Calculations on the reaction Si2H6(g) → SiH3* + SiH3* (dissociative adsorption) at two neighbouring rebonded atoms at a step's foot (bare Si and bare Si) on stepped silicon (001)-(2×1) surface, rebonded SB edge structure, all other surface sites capped by H (in-plane supercell area 4.73 nm²) with transition-state theory on HSE06-D3(BJ)//r2SCAN+rVV10 (remark: r2SCAN+rVV10 missed its lab check on barriers) yield a log10 of the rate of crossing the barrier in s⁻¹ (from the gas at 1 Torr, per free site, 400 °C) of 4.3, a log10 of the rate of crossing the barrier in s⁻¹ (from the gas at 1 Torr, per free site, 600 °C) of 3.9, a log10 of the rate of crossing the barrier in s⁻¹ (from the gas at 1 Torr, per free site, 800 °C) of 3.7, a log10 of the rate of crossing the barrier in s⁻¹ (from the gas at 1 Torr, per free site, 1000 °C) of 3.5, a log10 of the rate constant of crossing the barrier in s⁻¹ (from the adsorbed state, 400 °C) of 10.1 and a log10 of the rate constant of crossing the barrier in s⁻¹ (from the adsorbed state, 600 °C) of 10.5. Calculations on the etch step (*O)3SiF + H2O(g) → (*O)2SiF(OH) + *OH (H2O breaking the Si-O back bond) on amorphous SiO2 with a free OH density of 1.4 nm⁻² (Si site, starting coordination 1 F (1.58 Å) + 3 O (1.62, 1.64, 1.66 Å), rupture of the 1.66 Å bond, lateral cell area 1.45 nm²) with transition-state theory on rev-vdW-DF2//r2SCAN+rVV10 (remark: r2SCAN+rVV10 missed its lab check on barriers; a higher saddle may lie on the way; one patch of a glass that a learned potential made; one site of one small amorphous model; the surface is metastable, as it has a lower form) yield a log10 of the rate of crossing the barrier in s⁻¹ (from the gas at 1 Torr, per free site, 250 °C) of 1.3, a log10 of the rate of crossing the barrier in s⁻¹ (from the gas at 1 Torr, per free site, 600 °C) of 1.6, a log10 of the rate constant of crossing the barrier in s⁻¹ (from the adsorbed state, 25 °C) of 0.7, a log10 of the rate constant of crossing the barrier in s⁻¹ (from the adsorbed state, 250 °C) of 5.5 and a log10 of the rate constant of crossing the barrier in s⁻¹ (from the adsorbed state, 600 °C) of 7.9.